formula	symmetry	observed	functional	result
MgLiP	Fddd	-	LAK	formation energy per atom -0.85 eV per atom
MnCoO<sub>3</sub>	Cmmm	-	r²SCAN+U	calculated direct band gap 0.40 eV
V<sub>2</sub>BaH<sub>6</sub>	P6/mmm	-	r²SCAN	crystal density 4.16 g/cc; E<sub>coh</sub> per atom 3.17 eV per atom; total density of states (TDOS) at E<sub>F</sub> 0.09 per eV per atom
δ-Ni<sub>3</sub>Nb	-	-	r²SCAN	compression modulus 231 GPa
Ra2ScNbO6	R-3m	-	r²SCAN	cell volume per atom 14.6 Å³ per atom
Cs2CaSn4	Cmcm	-	GGA-PBE	formation energy per atom -0.32 eV per atom
AlSbO<sub>3</sub>	P-31c	-	r²SCAN+rVV10	calculated direct band gap 3.77 eV
potassium hexafluoromolybdate(III)	Fm-3m	density = 3.23 g/cm³ ((NH4)3FeF6 type)	GGA-PBE	crystal density 2.85 g/cc; ΔE vs. competing phases 44 meV atom⁻¹; E<sub>coh</sub> per atom 4.18 eV per atom
CsBaF3	Pnma	-	r²SCAN	cell volume per atom 24.6 Å³ per atom
Zr2TiO3	P-62m	-	r²SCAN	compression modulus 220 GPa
MoTiP<sub>2</sub>	Imm2	-	GGA-PBE	magnetization M 0.00 μ_B/atom
lithium oxide chloride	Pm-3m	-	HSE	calculated direct band gap 6.43 eV; crystal density 2.11 g/cc; ΔE vs. competing phases 29 meV atom⁻¹